Calculated properties

MnAuSe4 in P2/m
functional: DFT (r2SCAN)
ρ: 6.76 g/cm^3
energy above the convex hull of competing phases: 31 meV/atom
cohesive energy: 3.14 eV atom⁻¹
density of states at the Fermi level: 0.23 per eV per atom

SrCa₃Cu intermetallic in Cmcm, no. 63
functional: DFT-PBE
ρ: 2.42 g/cm^3
cohesive energy: 2.22 eV atom⁻¹
density of states at the Fermi level: 0.79 per eV per atom

MnRuO4 in I41md
functional: DFT (r2SCAN)
ρ: 6.15 g/cm^3
cohesive energy: 5.08 eV atom⁻¹

LiWOF₂ in P1, no. 1
functional: r²SCAN+rVV10
ρ: 7.56 g/cm^3
energy above the convex hull of competing phases: 398 meV/atom
cohesive energy: 5.14 eV atom⁻¹